Q: What does HISS give for VRh (space group #123)?
A: The density of states N(E) averaged over approximately EF ± 0.2 eV is 0.766 states/eV per atom and the Fermi-surface average of vF is 6.064 10⁵ m/s.

Task: estimate the PBEsol result for a (100) film of BaMg2Ge2 (about 9 Å thick, with Al for the outermost Mg).
Answer: density of states N(E) averaged over approximately EF ± 0.2 eV 0.461 states/eV per atom

Q: What does r2SCAN give for the (110) surface of CaScSe2 (space group P4/mmm) (5.6 Å film)?
A: The density of states N(E) averaged over approximately EF ± 0.2 eV is 0.493 states/eV per atom.

Task: estimate the HSE06 result for the (100) surface of Ba5Sr4 (space group I4/mmm) (14.3 Å film).
Answer: density of states N(E) averaged over approximately EF ± 0.2 eV 1.151 states/eV per atom

Q: What does PBEsol give for Y2CoZn (space group #225)?
A: The density of states N(E) averaged over approximately EF ± 0.2 eV is 0.707 states/eV per atom, the Fermi-surface average of vF is 4.303 10⁵ m/s, the GH is 34.74 GPa, the E_VRH is 91.59 GPa, the C11 is 131.1 GPa and the C12 is 60.41 GPa.

Task: estimate the HSE12s result for a (001) film of Zn3In (about 8 Å thick).
Answer: density of states N(E) averaged over approximately EF ± 0.2 eV 0.269 states/eV per atom

Q: What does HSE06 give for Ba2Sr3Ca4 (space group #12)?
A: The density of states N(E) averaged over approximately EF ± 0.2 eV is 1.071 states/eV per atom.

Task: estimate the mBEEF result for the (110) facet of TiCu2Ga (space group #225) (8.4-Å-thick slab).
Answer: density of states N(E) averaged over approximately EF ± 0.2 eV 0.567 states/eV per atom

Task: estimate the PBEsol result for the (100) facet of HfMn4As2 (space group #136) (6.9-Å-thick slab) (remark: doubtful).
Answer: density of states N(E) averaged over approximately EF ± 0.2 eV 0.746 states/eV per atom, spin polarization P close to the Fermi level 0.78 % and largest on-site spin moment 3.381 μB

Q: What does WC give for the (001) facet of La5Pt2 (space group #15) (3.6-Å-thick slab)?
A: The density of states N(E) averaged over approximately EF ± 0.2 eV is 1.692 states/eV per atom.

Q: What does PBEsol give for the (010) facet of marcasite-type CoSe2 (8.6-Å-thick slab)?
A: The density of states N(E) averaged over approximately EF ± 0.2 eV is 0.663 states/eV per atom.

Task: estimate the PBEsol result for a (010) film of PdZn5 (thickness ≈ 12 Å).
Answer: density of states N(E) averaged over approximately EF ± 0.2 eV 0.266 states/eV per atom

Q: What does LDA give for Zr3Se4Te2 (space group #12)?
A: The density of states N(E) averaged over approximately EF ± 0.2 eV is 0.169 states/eV per atom.

Q: What does PBEsol give for the (110) facet of Sc5RhGa4 (space group #123) (7.0-Å-thick slab)?
A: The density of states N(E) averaged over approximately EF ± 0.2 eV is 1.046 states/eV per atom.

Q: What does r2SCAN+D3(BJ) give for a sheet of Pt2Se3Te (space group #11) (number of layers: 3)?
A: The density of states N(E) averaged over approximately EF ± 0.2 eV is 0.228 states/eV per atom.

Task: estimate the TASK result for the (10-10) facet of Hf2ZrC2N (space group #164) (11.3-Å-thick slab).
Answer: density of states N(E) averaged over approximately EF ± 0.2 eV 0.271 states/eV per atom

Q: What does HSEsol give for Pd8Au (space group #139)?
A: The density of states N(E) averaged over approximately EF ± 0.2 eV is 1.223 states/eV per atom.

Q: What does r2SCAN+SOC give for the (100) surface of Mo2Sb3 (space group C2/m) (11.8 Å film)?
A: The density of states N(E) averaged over approximately EF ± 0.2 eV is 0.449 states/eV per atom.

Q: What does HSEsol give for the (100) facet of YRh2B2C (space group #139) (7.5-Å-thick slab)?
A: The density of states N(E) averaged over approximately EF ± 0.2 eV is 0.215 states/eV per atom.

Task: estimate the AM05 result for Y3Pd2Al (space group #123).
Answer: density of states N(E) averaged over approximately EF ± 0.2 eV 0.643 states/eV per atom

Task: estimate the WC result for VNi (space group P4/mmm).
Answer: density of states N(E) averaged over approximately EF ± 0.2 eV 0.907 states/eV per atom and Fermi-surface average of vF 3.677 10⁵ m/s

Q: What does r2SCAN give for the (11-20) facet of Ag2Cu7 (space group #162) (4.6-Å-thick slab)?
A: The density of states N(E) averaged over approximately EF ± 0.2 eV is 0.382 states/eV per atom.

Task: estimate the r2SCAN result for Y3Ru2Zn (space group P4/mmm).
Answer: density of states N(E) averaged over approximately EF ± 0.2 eV 0.608 states/eV per atom

Q: What does HSE06 give for the (10-10) surface of YbZnSn (space group P63mc) (8.0 Å film) (remark: doubtful)?
A: The density of states N(E) averaged over approximately EF ± 0.2 eV is 0.555 states/eV per atom.

Q: What does PBEsol give for L21 VRu2Ga?
A: The density of states N(E) averaged over approximately EF ± 0.2 eV is 0.209 states/eV per atom and the Fermi-surface average of vF is 4.082 10⁵ m/s.

Task: estimate the PBEsol result for the (010) facet of Ti2WMoC4 (space group #12) (4.6-Å-thick slab).
Answer: density of states N(E) averaged over approximately EF ± 0.2 eV 0.450 states/eV per atom

Task: estimate the TM result for a (001) film of Ir6NiGa5 (about 13 Å thick ({110} on the underlying cubic axes)).
Answer: density of states N(E) averaged over approximately EF ± 0.2 eV 0.491 states/eV per atom, spin polarization P close to the Fermi level -14.56 % and largest on-site spin moment 0.834 μB

Q: What does PBEsol give for the (110) facet of Co4AgAl5 (space group #123) (6.0-Å-thick slab)?
A: The density of states N(E) averaged over approximately EF ± 0.2 eV is 0.808 states/eV per atom.

Task: estimate the r2SCAN+rVV10 result for the (100) surface of Ru2Ni3Al5 (space group Cmmm) (4.1 Å film).
Answer: density of states N(E) averaged over approximately EF ± 0.2 eV 0.688 states/eV per atom

Q: What does HSE06 give for the (100) facet of Ti7Rh (space group #71) (4.6-Å-thick slab)?
A: The density of states N(E) averaged over approximately EF ± 0.2 eV is 0.810 states/eV per atom.

Task: estimate the HSEsol result for Sn2MnTe4 (space group C2/m).
Answer: density of states N(E) averaged over approximately EF ± 0.2 eV 0.291 states/eV per atom, spin polarization P close to the Fermi level 2.34 % and largest on-site spin moment 4.292 μB

Q: What does WC give for the (110) facet of Rb2NbF2Br4 (space group #12) (11.9-Å-thick slab) (remark: doubtful: a missing or small moment may come from starting with too little spin, or none)?
A: The density of states N(E) averaged over approximately EF ± 0.2 eV is 0.529 states/eV per atom.